Q: What does SevenNet-0 (machine-learned potential) give for Pt8Ni2ZnHg [I4/mmm]?
A: The shear sound speed (polycrystalline) is 1.398 km/s and the Debye temperature from elastic wave velocities is 189.8 K.

Q: What does r²SCAN give for VTi4C4 [I4/m, No. 87]?
A: The frequency of the lowest Γ-point optical mode (negative values denote imaginary frequencies) is 230.9 1/cm.

Task: estimate the PBEsol result for Ag8SF6 [R-3, No. 148] (+1% biaxial strain in the (10-10) plane).
Answer: mean atomic volume 16 Å^3/atom

Task: estimate the PET-OMAD-S (machine-learned potential) result for SnPdS2 [R-3m, No. 166].
Answer: E_f -0.4 eV per atom